ordered Ta<sub>0.8</sub>Nb<sub>0.2</sub>C (space group I4/m, tetragonal) by SevenNet-l3i5 (machine-learned potential) → average volume per atom 11.3 Å³/atom
BaHgP (space group P6<sub>3</sub>/mmc, hexagonal) by PET-OMat-S (machine-learned potential) (remark: doubtful: it relaxed to a cell whose proportions differ from the given one's by over 8%) → ΔE<sub>f</sub> -0.56 eV/atom
Pb<sub>2</sub>CdSnTe<sub>4</sub> (space group R-3m, rhombohedral) by r2SCAN meta-GGA → CBM effective mass 0.13 mₑ
cubic perovskite samarium nickelate, starting from the Pm-3m structure by SCAN → net magnetization 1.20 Bohr magnetons per atom